r2SCAN + one-dimensional multiphonon theory with HSE06 coupling predicts that an interstitial hydrogen atom in alpha-gallium mononitride (spin magnetic moments of 1 and 0 μB in charge states 0 and -1, respectively) (remark: one charge is never the lowest (negative U); such values missed their lab check badly, and real capture can be far faster) has an electron trapping cross-section at 300 K, direct multiphonon mechanism, trap charge 0 before capture of 5.7e-14 cm².

HISS + one-dimensional multiphonon theory with HSE06 coupling gives an interstitial carbon atom in wurtzite aluminium nitride (μ_tot(q = -1) = 1 μB, μ_tot(q = -2) = 0 μB, q = -1 in a metastable atomic configuration) (remark: such values missed their lab check badly, and real capture can be far faster) an electron trapping cross-section at 300 K, direct multiphonon mechanism, trap charge -1 before capture of 1.4e-22 cm².

HISS + one-dimensional multiphonon theory with HSE06 coupling gives an interstitial carbon atom in monoclinic hafnium(IV) oxide (μ_tot(q = -3) = 1 μB, μ_tot(q = -4) = 0 μB, q = -3 in a metastable atomic configuration) (remark: one charge is never the lowest (negative U); the same atoms are lower as another defect; an unsure charge correction; other routes probably dominate; the repulsion is overstated; depends on where the coupling is taken; such values missed their lab check badly, and real capture can be far faster) an electron trapping cross-section at 300 K, direct multiphonon mechanism, trap charge -3 before capture of 2.7e-22 cm².

r2SCAN + one-dimensional multiphonon theory with HSE06 coupling gives a substitutional iron impurity at the aluminum site in alpha-aluminum(III) oxide in R3̄c (spin magnetic moments of 4 and 3 μB in charge states -1 and -2, respectively) (remark: other routes probably dominate; depends on where the coupling is taken; such values missed their lab check badly, and real capture can be far faster) an electron trapping cross-section at 300 K, direct multiphonon mechanism, trap charge -1 before capture of 6.5e-20 cm².